DFT results

When the reaction SiCl* → Cl* + Si* on Rh(111) is calculated with harmonic transition-state theory on RPBE//rev-vdW-DF2, the log10(kf/s⁻¹) at 200 °C is 1.5, the log10(kf/s⁻¹) at 300 °C is 3.4, the log10(kf/s⁻¹) at 400 °C is 4.8 and the log10 of the site-normalized backward rate constant in s⁻¹ at unit coverages, 300 °C is 8.2.

We ran DFT (r2SCAN) on [1-210] symmetric tilt grain boundary with (30-32) boundary plane in hcp Zr (remark: not checked against measurements; r2SCAN puts another bulk phase lower; a lower structure may exist; may depend on the cell's size) and found that its work of separation W_sep to relaxed, clean crystal surfaces is 2.94 J/m^2.

When the elementary step CNH2* + * → NH2* + C* on Ru(0001) is calculated with rev-vdW-DF2 (remark: not checked against measurements), the reaction energy with each species adsorbed separately is -0.10 eV.

When Re3B (Cmcm) is calculated with TASK (remark: not checked against measurements; the lattice has imaginary phonons at 295 K in one or more functionals), the Fermi surface area (both spin channels included) is 32.6 Å⁻², the average Fermi velocity is 5.38 ×10⁵ m/s and the density of states at the Fermi level is 0.534 states/(eV atom).